Computed values

r2SCAN run on amorphous In-Ga-Zn oxide (In:Ga:Zn = 1:3:6), O atom (bonded to 1 In, 1 Ga and 1 Zn; 3.26 Å from the defect) at interstitial H (charge -1; as a hydroxyl; nearest metals Ga at 2.4 Å, Zn at 2.6 Å, In at 2.7 Å, In at 2.7 Å and Zn at 3.0 Å) (remark: such values missed their lab check; a learned potential made the glass; metals trap two of the electrons, and in HSE06 such forms are almost never as stable as charge +1) finished: quadrupole coupling C_Q of ¹⁷O = 4.82 MHz, field-gradient asymmetry η = 0.34
r2SCAN+rVV10//rev-vdW-DF2 run on reaction star-C4* → CCC* + C* on Si-terminated tetragonal MoSi2(112), star-C4: three bare carbon atoms around a fourth (remark: not checked against measurements; the surface itself rearranges) finished: reaction energy (each species adsorbed separately) = -0.38 eV
scalar-relativistic r2SCAN run on B + K system (two neutral atoms in free space), pair energy minus the sum of the isolated-atom energies, lowest state found (remark: not checked against measurements) finished: interaction energy (1.3 Å apart) = 8.272 eV, interaction energy (1.4 Å apart) = 5.772 eV, interaction energy (1.5 Å apart) = 4.035 eV, interaction energy (1.6 Å apart) = 2.757 eV, interaction energy (1.8 Å apart) = 1.009 eV, interaction energy (2 Å apart) = -0.053 eV
PBEsol ΔSCF on r2SCAN+rVV10 geometries run on bare α-Al2O3(0001), surface Al atom (bonded to 5 O; 1.5 Å below the adsorbate-free surface's top heavy atom) beside reacted BCl3 (split into BCl2 (on Al and O) and Cl (on Al)), coverage 0.73 per nm² (remark: its lab check passed, but had no case like this; other products may be lower) finished: core-level Al 2p3/2 binding-energy shift (relative to the substrate's own line) = 0.31 eV